DFT results

We ran DFT-r2SCAN on interfacial Hf at coincident Mo(001)/TiN(001) (solute at its lowest-energy site, one per 0.79 nm², with TiN strained -0.7% and -0.7% to fit a 8:9 surface-cell match at 45° rotation) (remark: an idealized interface, with no sites tried inside the TiN) and found that its closest Hf-N separation at the solute atom is 2.32 Å, its closest Hf-Mo separation at the solute atom is 2.89 Å, its closest Hf-Ti separation at the solute atom is 3.16 Å, its net Bader charge of the Hf solute is 1.48 e, its magnetic moment of the Hf solute (Hirshfeld) is 0.00 μB and its atomic volume of the Hf solute (Voronoi) is 18.4 Å3.